amorphous indium gallium oxide (In:Ga = 1:5 in atomic ratio) with interstitial oxygen, site that forms a peroxide in charge state 0, with O–Ga bond lengths of 1.91 and 2.04 Å for one O and 2.08 and 2.21 Å for the other, E$_F$ at the CBM, referenced to ½O$_2$ / HSE06 (relaxed in HSE06) (remark: a learned potential made the glass; not checked against measurements, and a related check on crystals missed; one site in one model; includes a lasting rearrangement of the glass) / formation energy (charge 0): 0.69 eV / formation energy (charge -1): -0.20 eV / formation energy (charge -2): -1.79 eV
4H-SiC (space group No. 186), F dopant on a C site neighboring a N dopant on a C site, 4H polytype, charge 0, on the C site with 4 Si at 1.89 Å and the C site with 4 Si at 1.88 to 1.90 Å, atom: Si with 1 F at 1.64 Å, 2 C at 1.83 Å and 3 Si at 2.40 to 2.65 Å, 1.6 Å from the defect / HSE06 ΔSCF on r2SCAN geometries (remark: such values missed their lab check; the frozen core may make Si's shifts 10 to 20% too large) / core-level Si 2p binding-energy shift (relative to the same site in the perfect crystal): 0.26 eV / core-level Si 2p binding-energy shift (relative to the mean over Si's sites in the perfect crystal): 0.28 eV
adsorbed SiCl$_3$I on the Ru/Si-terminated (110) surface of CsCl-type RuSi / rev-vdW-DF2 (remark: this method missed its lab check) / adsorption energy (negative if bound): -0.74 eV / formation energy (against HCl(g), SiH4(g), HI(g) and H2(g)): -3.74 eV
wurtzite-structure AlN with 6.25% anion-site occupancy by oxygen and 2.08% charge-compensating metal-site vacancies, fully relaxed Al$_{47}$N$_{45}$O$_3$ supercell / r²SCAN (remark: the same calculation in r2SCAN+rVV10 missed its lab check) / electromechanical coupling kt²: 6.4 %
clean Mo(110), reaction MoOF4 → MoF4* + O* at a full inhibitor layer of butanethiol (bound by BuSH → C4H9S* + ½ H2; 5.9 per nm²), less one molecule per cell,, 1.54 nm² periodic slab model / r2SCAN+rVV10 (remark: not checked against measurements; the inhibitors move aside, over an unknown barrier; the top may be a constrained point on the way into the layer) / transition-state energy (relative to the separated reactants): -1.38 eV / shift of the transition-state energy by the inhibitor (inhibited less uninhibited surface, each at its best site): 2.71 eV
gas-phase dissociation RhCp(NCMe) → RhCp + MeCN, NCMe: acetonitrile / PBE0-D3(BJ)//ωB97X-D3(BJ) (remark: not checked against measurements) / bond dissociation energy at 0 K: 1.16 eV
stack of α-In2Se3-type In2S3 (fourfold side up), α-In2Se3-type In2S3 (fourfold side down) and α-In2Se3-type In2S3 (fourfold side up) (bottom to top) in AcBbA BcCaB CbAaC stacking, stacking sequence read from the bottom up, capital letters denote anions / DFT-LDA (remark: not checked against measurements) / valence band maximum relative to the vacuum above: -5.474 eV / conduction band minimum relative to the vacuum above: -4.732 eV
B1 MgO, Zr dopant on a Mg site, q = +2 / r²SCAN / distance from Zr to O (the 6 nearest O): 2.09 Å / stretching force constant between Zr and O (the 6 nearest O): 7.3 eV/Å²
an isolated pair of neutral Mn and Os atoms, lowest electronic state found, relative to the separate atoms / scalar-relativistic Hartree-Fock (remark: not checked against measurements; lacks spin-orbit coupling, which matters here) / interaction energy (1 Å apart): 139.2 eV / interaction energy (1.1 Å apart): 85.36 eV / interaction energy (1.2 Å apart): 53.42 eV / interaction energy (1.3 Å apart): 34.60 eV / interaction energy (1.4 Å apart): 23.65 eV / interaction energy (1.5 Å apart): 17.11 eV
clean W(110), reaction C2H5S* → C2H5* + S* at a full inhibitor layer of diethyl sulfide (bound by Et2S → C2H5S* + C2H5*; 2.7 per nm²), 1.48 nm² periodic slab model / transition-state theory on optB88-vdW//r2SCAN+rVV10 (remark: r2SCAN+rVV10 missed its lab check on layers' densities and losses) / Arrhenius activation energy of the forward reaction (250 °C): 0.24 eV / log10 of the rate constant of the forward reaction in s⁻¹ (250 °C): 10.9 / log10 of the forward rate per site in s⁻¹, ignoring the reverse reaction (250 °C): 10.9
H$_2$O$_2$ on a Si(100)-(2×1) slab whose dimer atoms each carry one F, non-dissociative adsorption, θ = 0.85 nm⁻² / ωB97M-V//r2SCAN+rVV10 (remark: not checked against measurements; at best metastable, as a reacted form is lower in r2SCAN+rVV10) / adsorption energy (negative if bound): -0.51 eV
wurtzite Ga0.75Sc0.25N with La on 8.33% of the cation sites, stress-free, one quasi-random Ga32Sc12La4N48 cell / r²SCAN (remark: not checked against measurements) / longitudinal sound speed along c at open circuit: 6.76 km/s